First-principles data

crystal & space group & functional & calculated E$_{g}$ (direct) [eV] & density [g cm⁻³] \\
\hline
ordered Mg$_{0.75}$Zn$_{0.25}$O & Cmmm, #65 & r2SCANh & 5.26 & 4.51 \\